{"compound": "CrBi₄Te₇", "space_group": "C2/m, monoclinic", "method": "LDA", "density of states within about 0.4 eV of the Fermi energy [states/eV per atom]": 0.299, "spin polarisation of the electronic states near the Fermi level [%]": 41.55, "maximum local spin moment [μB]": 3.179}
{"compound": "ordered Ru₂Si₀.₅Ge₀.₅", "space_group": "Pmn2₁, orthorhombic", "method": "AM05", "density of states within about 0.4 eV of the Fermi energy [states/eV per atom]": 0.847}
{"compound": "Ta₂IrAl₃", "space_group": "P6₃/mmc, hexagonal", "method": "HSE12s", "density of states within about 0.4 eV of the Fermi energy [states/eV per atom]": 0.417}
{"compound": "TiRh₄ZnCdAl", "space_group": "P4mm, tetragonal", "method": "EV93", "density of states within about 0.4 eV of the Fermi energy [states/eV per atom]": 0.280}
{"compound": "Cu₂SnTe₃", "space_group": "Cmc2₁, orthorhombic", "method": "r²SCAN", "density of states within about 0.4 eV of the Fermi energy [states/eV per atom]": 0.246}
{"compound": "Ti2SnPtS8", "space_group": "P2/m", "system": "+1% biaxial strain in the (001) plane, other dimensions held", "method": "GFN1-xTB (tight binding)", "remark": "doubtful: it relaxed to a cell whose proportions differ from the given one's by over 8%", "density of states within about 0.4 eV of the Fermi energy [states/eV per atom]": 0.591, "strain energy per atom [meV per atom]": 1.586, "half-trace of the in-plane stress tensor (compression negative) [GPa]": 1.456}
{"compound": "NaGe6", "space_group": "Cmcm", "method": "AM05", "density of states within about 0.4 eV of the Fermi energy [states/eV per atom]": 0.283}
{"compound": "Sr₂MnGa₂O₆", "space_group": "R3̄m, rhombohedral", "system": "at a pressure of 5 GPa", "method": "LDA", "density of states within about 0.4 eV of the Fermi energy [states/eV per atom]": 0.088, "spin polarisation of the electronic states near the Fermi level [%]": -69.95, "maximum local spin moment [μB]": 2.720}
{"compound": "CrNi₂", "space_group": "Pnma, orthorhombic", "method": "TM", "density of states within about 0.4 eV of the Fermi energy [states/eV per atom]": 1.237}
{"compound": "Cd₄La₃LuPd₈", "space_group": "R3̄m, rhombohedral", "method": "r²SCAN", "density of states within about 0.4 eV of the Fermi energy [states/eV per atom]": 0.453}
{"compound": "Ti₅Te₈", "space_group": "C2/m, monoclinic", "method": "PBEsol", "density of states within about 0.4 eV of the Fermi energy [states/eV per atom]": 0.728}
{"compound": "URuGa₅", "space_group": "P4/mmm, tetragonal", "system": "+1.6% [001] uniaxial strain", "method": "PBEsol", "density of states within about 0.4 eV of the Fermi energy [states/eV per atom]": 0.853, "maximum local spin moment [μB]": 1.669, "strain energy per atom [meV per atom]": 1.575, "uniaxial tensile stress (negative in compression) [GPa]": 1.773}
{"compound": "HfSn₃TeS₇", "space_group": "Pm, monoclinic", "method": "rev-vdW-DF2", "density of states within about 0.4 eV of the Fermi energy [states/eV per atom]": 0.129}
{"compound": "Sn₆S₅", "space_group": "C2/m, monoclinic", "system": "fixed Pb₆S₅ cell", "method": "PBEsol", "density of states within about 0.4 eV of the Fermi energy [states/eV per atom]": 0.340}
{"compound": "Sr₂NiO₂Cl₂", "space_group": "I4/mmm, tetragonal", "system": "without spin polarization", "method": "LDA", "density of states within about 0.4 eV of the Fermi energy [states/eV per atom]": 0.635}
{"compound": "CaV₂S₄", "space_group": "Pnma, orthorhombic", "method": "r²SCAN", "remark": "doubtful: the average over energy may be far from the value at the Fermi level itself, and can even change the other way", "density of states within about 0.4 eV of the Fermi energy [states/eV per atom]": 0.470}